Computed values

1. NiB in Cmcm, (010) surface, no spin: r2SCAN surface energy 1.96 J/m²